Calculated properties

Formula & Case & Functional & Remark & Result \\
\hline
gaseous S(O)H & name: hydridooxosulfur & r2SCAN-D4//ωB97X-D3(BJ) & this method's mean absolute error is over its lab check's limit & electron affinity (adiabatic) 1.09 eV \\
NH3 adsorbed on Cl-terminated Si(100)-(2×1) with one Cl per dimer atom & intact molecule, surface coverage 0.85 nm^-2 & RPA@PBEsol//r2SCAN+rVV10 & not checked against measurements & adsorbate binding energy Eb (more negative = stronger binding) -0.09 eV \\